First-principles data

compound	symmetry	system	theory	result
ordered TiGe₀.₅Si₁.₅	C222	+5.4% shear strain between [010] and [001]	GGA-PBEsol	electronic DOS in a window of about ±0.4 eV centered on the Fermi energy 0.363 states/eV per atom; elastic strain energy 10.43 meV atom⁻¹; shear component of the stress tensor 4.253 GPa
HfRu3AlN3	P-6m2	-	GGA-PBEsol	electronic DOS in a window of about ±0.4 eV centered on the Fermi energy 0.435 states/eV per atom
Hf3Ta3Al6C10	P3m1	at 10 GPa	GGA-PBEsol	electronic DOS in a window of about ±0.4 eV centered on the Fermi energy 0.187 states/eV per atom
NbSi₅C₃Ge₃	P3m1	+3.6% biaxial strain in the (0001) plane	rSCAN	electronic DOS in a window of about ±0.4 eV centered on the Fermi energy 0.241 states/eV per atom